DFT results

Nb3Mo3Al2 (R32, no. 155) / DFT-r2SCAN / heat of formation: -0.26 eV/atom
SrCoGa4 (Pmma, no. 51) / DFT-PBEsol / heat of formation: -0.41 eV/atom
Ru3Os (P6_3/mmc, no. 194) / DFT-r2SCAN / heat of formation: -0.01 eV/atom
Sr2Ni5Zn5 (Cmmm, no. 65) / DFT-r2SCAN / heat of formation: -0.19 eV/atom
Li2Co3NbO8 (P6_3mc, no. 186) / r2SCAN+U / heat of formation: -1.92 eV/atom
BaAu3Bi3 (P63/m) / r2SCAN+rVV10 / heat of formation: -0.38 eV/atom
BaLaGaO4 (P2_12_12_1, no. 19) / DFT-r2SCAN / heat of formation: -2.99 eV/atom
Mn6Co5Ga (Cmmm, no. 65) / DFT-r2SCAN / heat of formation: -0.19 eV/atom
Ba3OTe2 (P4/nmm, no. 129) / DFT-r2SCAN / heat of formation: -2.21 eV/atom
TiV2C (Cmcm, no. 63) / DFT-r2SCAN / heat of formation: -0.44 eV/atom
Ba2V2O7 (P-1) / r2SCAN+U / heat of formation: -2.96 eV/atom
ScFeCo2 (R-3m, no. 166) / DFT-r2SCAN / heat of formation: -0.23 eV/atom